{"formula": "zincblende GeSi", "case": "Gd substitutional on Si (GdSi)", "xc": "r2SCAN with HSE06 band edges", "remark": "4f levels left out", "E(+1/0) - E_VBM [eV]": 0.31, "donor ionization energy (+1/0) [eV]": 0.79, "acceptor ionization energy (0/-1) [eV]": 0.49, "E_CBM - E(0/-1) [eV]": 0.61}
{"formula": "BiAlBr6", "sg": "P-1", "xc": "r2SCAN+rVV10 and r2SCAN", "polaronic electron mass [m_0]": 2.6}
{"formula": "B2CS", "sg": "I-42d", "case": "native B interstitial (B_i)", "xc": "r2SCAN with HSE06 band edges", "remark": "further charges may be stable", "unpaired electron number in the q = +1 state": 0.00, "unpaired electron number in the q = 0 state": 1}
{"formula": "Hf2MnGa3", "sg": "P6_3/mmc", "xc": "r2SCAN + SOC", "MAE per unit volume [MJ/m³]": 1.12, "magnetocrystalline anisotropy energy [meV per magnetic atom]": 0.69}
{"formula": "Y10PtIn3", "sg": "P6_3/mmc", "xc": "r²SCAN", "EFG V_zz (Pt) [×10²¹ V/m²]": 50.8, "EFG asymmetry (Pt)": 0.00}
{"formula": "Cu4AuGa2", "sg": "Immm", "case": "Mössbauer hyperfine parameters of 197Au", "xc": "r²SCAN", "Au quadrupole splitting [mm/s]": -1.67, "EFG V_zz (Au) [×10²¹ V/m²]": -14.4, "EFG asymmetry (Au)": 0.76}
{"formula": "amorphous O71.43Nb28.57", "case": "H interstitial defect (H_i), averaged over sites", "xc": "HSE", "remark": "this method missed its lab check; a learned potential made the glass; only 2 of 6 sites gave a value", "E_vert(-1→0) referenced to the valence band maximum [eV]": 1.61, "energy separation from the vertical -1 → 0 level up to the conduction band edge [eV]": 2.78}
{"formula": "amorphous Fe69Ta16B5C10 (at.%)", "xc": "r²SCAN", "remark": "a learned potential made the glass; the density missed its lab check", "tensile modulus [GPa]": 156.368, "mean coordination by solid-angle shells": 11.950, "mean bond length by solid-angle shells [Å]": 2.577}
{"formula": "amorphous Ga13In8Se79", "xc": "r²SCAN", "total dielectric constant (electronic + ionic)": 11.934}
{"formula": "Cu2HgGeSe2S2", "sg": "Fmm2", "xc": "HSE06 + SOC", "Seebeck coefficient at zero doping and T = 600 K [μV/K]": -480, "Seebeck coefficient at zero doping and T = 900 K [μV/K]": -308}
{"formula": "Y2CoGa", "sg": "Amm2", "xc": "r2SCAN + SOC", "Co orbital moment for magnetization along the a axis [Bohr magnetons]": 0.077}
{"formula": "YBO2Se", "sg": "Cmc2_1", "xc": "r²SCAN", "hole effective mass including the polaron correction [m_0]": 2.2}
{"formula": "Fe2Ni8Cu", "sg": "C2/m", "xc": "r2SCAN + SOC", "Fe orbital moment for magnetization along the b axis [Bohr magnetons]": 0.053, "Fe orbital moment for magnetization along [3 0 −1] [Bohr magnetons]": 0.055, "Cu orbital moment for magnetization along [3 0 −1] [Bohr magnetons]": 0.007}
{"formula": "Fe2NbGe", "sg": "Fm-3m", "xc": "r2SCAN + SOC", "MAE per unit volume [MJ/m³]": -0.83, "magnetocrystalline anisotropy energy [meV per magnetic atom]": -0.14}
{"formula": "ScHfFeCo", "sg": "P4mm", "xc": "r2SCAN + SOC", "MAE per unit volume [MJ/m³]": 0.83, "magnetocrystalline anisotropy energy [meV per magnetic atom]": 0.16}
{"formula": "YAu3", "sg": "Pm-3n", "xc": "r²SCAN", "EFG V_zz (Au) [×10²¹ V/m²]": -24.6, "EFG asymmetry (Au)": 0.00, "Au quadrupolar coupling magnitude [MHz]": 326, "highest pure quadrupole resonance frequency of gold [MHz]": 163}
{"formula": "Ti5MnRu4", "sg": "P4/mmm", "xc": "r2SCAN + SOC", "μ_orb of Mn (spins ∥ c) [Bohr magnetons]": 0.015, "Mn orbital moment for magnetization along the a axis [Bohr magnetons]": 0.017}
{"formula": "Sr2ZnRhO6", "sg": "P2_1/c", "case": "evaluated at temperature T = 300 K", "xc": "r²SCAN", "frequency below which phonons contribute 50% of κ_L [cm⁻¹]": 62, "frequency below which phonons contribute 90% of κ_L [cm⁻¹]": 471}
{"formula": "LiTl3Np2Se6", "sg": "C2/m", "xc": "r2SCAN+rVV10", "Np–Se nearest-neighbor distance [Å]": 2.82, "Li–Se nearest-neighbor distance [Å]": 2.87, "Tl–Se nearest-neighbor distance [Å]": 3.25}
{"formula": "SrPt3In3", "sg": "P6_3/m", "xc": "r²SCAN", "EFG V_zz (Pt) [×10²¹ V/m²]": 29.0, "EFG asymmetry (Pt)": 0.09}
{"formula": "Ta2VAu2", "sg": "I4/mmm", "case": "Mössbauer hyperfine parameters of 197Au", "xc": "r²SCAN", "Au quadrupole splitting [mm/s]": -1.34, "EFG V_zz (Au) [×10²¹ V/m²]": -12.7, "EFG asymmetry (Au)": 0.00}
{"formula": "PbGdCuSe3", "sg": "Cmcm", "xc": "r2SCAN + SOC", "MAE per unit volume [MJ/m³]": 0.036, "magnetocrystalline anisotropy energy [meV per magnetic atom]": 0.032}
{"formula": "CsB3H8", "sg": "Cmcm", "case": "mobile holes (h⁺)", "xc": "HSE06 + SOC", "peak thermoelectric power factor per relaxation time at 300 K [×10¹⁰ W/(m K² s)]": 25, "peak thermoelectric power factor per relaxation time at 600 K [×10¹⁰ W/(m K² s)]": 28, "peak thermoelectric power factor per relaxation time at 900 K [×10¹⁰ W/(m K² s)]": 28}
{"formula": "lanthanum sitting on germanium or silicon sites where the SiO2 layer meets the underlying Si0.75Ge0.25(001)", "case": "0.83×10¹⁴ cm⁻²", "xc": "r²SCAN", "remark": "an idealized interface; this method failed its lab check", "E_seg (relative to bulk Si0.75Ge0.25) [eV]": -2.10}
{"formula": "Ti2Cr3Mn", "sg": "R-3m", "xc": "r2SCAN + SOC", "μ_orb of Mn (spins ∥ c) [Bohr magnetons]": -0.003, "Mn orbital moment for magnetization along the a axis [Bohr magnetons]": 0.001}
{"formula": "Hf2NiIr", "sg": "P21/m", "case": "193Ir Mössbauer spectrum", "xc": "r²SCAN", "Ir quadrupole splitting [mm/s]": 3.86, "EFG V_zz (Ir) [×10²¹ V/m²]": 25.0, "EFG asymmetry (Ir)": 0.05}
{"formula": "interface of AlPSb (Sb content 18.75%) with GaAs on GaAs(001)", "xc": "HSE06 + SOC", "remark": "the electron barrier from the first layer into the second and hole barrier from the first layer into the second missed their lab checks", "conduction band offset (GaAs relative to AlP0.8125Sb0.1875) [eV]": 0.169}
{"formula": "Ni2Pt9Au", "sg": "P4/mmm", "xc": "r²SCAN", "Au quadrupolar coupling magnitude [MHz]": 30.6, "highest pure quadrupole resonance frequency of gold [MHz]": 15.3}
{"formula": "CsSbO2", "sg": "C2/c", "xc": "r²SCAN", "polaronic electron mass [m_0]": 2.5}
{"formula": "Cu2WO4", "sg": "P-1", "case": "Gd substitutional on Cu (GdCu), Wyckoff 2i, x = 0.22, y = 0.7, z = 0.4, growth conditions giving the defect its lowest formation energy", "xc": "r2SCAN with HSE06 band edges", "remark": "further charges may be stable", "formation energy with the Fermi level at midgap [eV]": 2.98}
{"formula": "SmRe2", "sg": "P6_3/mmc", "xc": "r²SCAN", "E_hull [meV/atom]": 0.0, "ΔH_f (incl. SOC) [eV per atom]": -0.112}
{"formula": "amorphous Ni68Y17Ta8La7 (at.%)", "xc": "r²SCAN", "remark": "a learned potential made the glass; the density missed its lab check", "tensile modulus [GPa]": 71.869, "mean coordination by solid-angle shells": 11.393, "mean bond length by solid-angle shells [Å]": 2.765}